Ag5Cu [P-3m1]
functional: GGA-PBEsol
electrical resistivity at 300 K: 2.3 μΩ cm

VCu3 [Pm-3m]
functional: GGA-PBEsol
density of electronic states g(E) within roughly 0.2 eV on either side of the Fermi level: 0.689 states/eV per atom
⟨vF⟩: 3.330 10⁵ m/s
electron spin polarization in an energy window around EF: -14.79 %
Voigt–Reuss–Hill shear modulus: 51.32 GPa
E_VRH: 138.6 GPa
elastic stiffness constant C11: 188.8 GPa

Ta5Ru [Cmmm, #65], +1.5% strain applied along the [100] axis
functional: HISS
density of electronic states g(E) within roughly 0.2 eV on either side of the Fermi level: 0.665 states/eV per atom
strain energy: 2.251 meV atom⁻¹
uniaxial stress (tension positive): 2.995 GPa

Ag4Pt2GaSi [P-6m2, #187]
functional: GGA-PBEsol
bulk modulus: 138 GPa